In3Ga2AlAs6 [C222]
functional: DFT (r2SCAN)
calculated smallest direct gap: 0.602 eV

MgAl2H8, sheet
functional: HSEsol
calculated smallest direct gap: 5.919 eV

ordered GaSe0.5S0.5, 2D sheet, +1% in-plane biaxial strain
functional: PBE+SOC
calculated smallest direct gap: 1.937 eV

K2CuLaCl6 [Fm-3m], P = 2 GPa
functional: hybrid DFT (HSE06)
calculated smallest direct gap: 4.240 eV